Simulation summary

Within r2SCAN, monoclinic Ca3Ir2Ga4 [C2/m] is found to have a colour CIELAB (L*) of 74, a colour CIELAB (a*) of 1, a colour CIELAB (b*) of 0.00 and a colour CIELAB (C*) of 1.
triclinic C14H19NO3S [P-1] was studied in r²SCAN+rVV10 shifted to the HSE06 gap, where its refractive index at 589 nm (at 49° from a) equals 1.61, its refractive index at 589 nm (at 38° from b) equals 1.80 and its refractive index at 589 nm (at 41° from a) equals 1.82.
Fe(N2H5)2(SO4)2 [P-1] was studied in r²SCAN+U+rVV10, where its magnetic moment equals 0.0 μB/atom.
monoclinic C4H7N3O2S [P2/c] was studied in r²SCAN + SOC, where its valence spin splitting equals 0.00 meV, its valence spin splitting coefficient α equals 0.00 eV Å, its conduction spin splitting equals 0.00 meV and its conduction spin splitting coefficient α equals 0.00 eV Å.